Q: What does a mean-field microkinetic model on optB88-vdW//rev-vdW-DF2 (worse than guessing on published processes) give for thermal ALD of NiSi on Ni/Si-terminated NiSi(010) (axes b < a < c) from Ni(CH2CHCH2)Cp, then SiH4, then H2 (doses: 10 Pa for 2 s then 100 Pa for 10 s then 100 Pa for 10 s, with 5 s purges) (remark: this model missed its lab check; growth from the precursor alone may be false; the precursor already loosens a ligand as it lands; the model has no sink for the precursor's carbon, so any that stays limits growth; saturation is unsure, as dense layers rebuild the surface; unlimited, CVD-like growth from an endless supply of gas, off the film's composition, with solid C favoured; the amount may depend on the film's assumed reach)?
A: The net Ni loading per cycle at T = 400 °C is 54 atoms/nm² and the net Si loading per cycle at T = 400 °C is 110 atoms/nm².

Q: What does a mean-field microkinetic model on optB88-vdW//rev-vdW-DF2 (worse than guessing on published processes) give for thermal ALD of Ni on Ni(111) from Ni(tmeda)Cl2, then O2, then NH3 (doses: 10 Pa for 2 s then 100 Pa for 10 s then 100 Pa for 10 s, with 5 s purges, tmeda: tetramethylethylenediamine) (remark: this model missed its lab check; the model has no sink for the precursor's carbon, so any that stays limits growth; saturation is unsure, as dense layers rebuild the surface; self-limited growth)?
A: The net Ni loading per cycle at T = 300 °C is 1.2 atoms/nm² and the net Ni loading per cycle at T = 400 °C is 1.5 atoms/nm².